DFT results

Ru(0001)-(2×2)-O (0.25 ML, hcp sites), reaction Ru(EtCp)2 → C14H17Ru* + H* (by C-H scission, on the surface's metal atoms; Ru(EtCp)2 = bis(ethylcyclopentadienyl)ruthenium) at a full inhibitor layer of (dimethylamino)trimethylsilane (bound by SiMe3(NMe2) → SiC3H9* + C2H6N*; 1.1 per nm²), less one molecule per cell,, lateral cell area: 1.76 nm² / optB88-vdW//r2SCAN+rVV10 (remark: not checked against measurements) / E_TS − E(separated reactants): -0.90 eV / surface reaction barrier starting from the adsorbed state: 0.56 eV / E_TS(inhibited) − E_TS(uninhibited), each at its best site: 0.04 eV / energy of the adsorbed products relative to the separated reactants: -1.25 eV
amorphous HfO2 with 6.7 OH/nm², reaction [C2H5O]* + Hf(NEtMe)4 → NEtMe* + [C2H5O]Hf(NEtMe)3 (Hf(NEtMe)4 = tetrakis(ethylmethylamido)hafnium) at a full inhibitor layer of ethanol (bound by EtOH + OH* → C2H5O* + H2O; 5.9 per nm²), less one molecule per cell,, lateral cell area: 1.19 nm² / HSE06-D3(BJ)//r2SCAN+rVV10 (remark: not checked against measurements; from a constrained structure, not a true saddle; one patch of a glass that a learned potential made) / E_TS − E(separated reactants): 1.11 eV
bare W(110), reaction C3H7O* + H2O → iPrOH + OH* at a full inhibitor layer of isopropanol (bound by iPrOH → C3H7O* + ½ H2; 4.0 per nm²), 1.48 nm² cell / optB88-vdW//r2SCAN+rVV10 (remark: r2SCAN+rVV10 missed its lab check on layers' densities and losses; the top comes before the co-reactant splits) / E_TS − E(separated reactants): -0.27 eV